DFT (PBEsol) predicts that magnesium gallium bismuth nitride (Mg2GaBiN4) [Pmc21] has a Debye temperature from elastic wave velocities of 435.4 K. r²SCAN+SOC gives Li substituting for Ir in NbIr [P4/mmm] (1 in 16) (remark: doubtful: it includes the strain energy of another functional's geometry) an energy of substitution of 1.61 eV. hybrid DFT (HSE06) gives a S atom occupying a Te lattice site (STe) (site 4 of 6) in Zn7SeTe6 [R3m] (1 in 18) a calculated widest DOS gap near the Fermi level EF of 1.670 eV and a calculated HOMO-LUMO gap of 1.670 eV. hybrid DFT (HSE06) predicts that Mg substituting for Ti in TiIrCoSi [F-43m] (12.5% Mg) (remark: not the ground state) has a calculated widest DOS gap near the Fermi level EF of 0.732 eV, a calculated HOMO-LUMO gap of 0.000 eV, a cell spin magnetic moment of 14 μ_B and a largest atomic spin magnetic moment of 1.706 μ_B.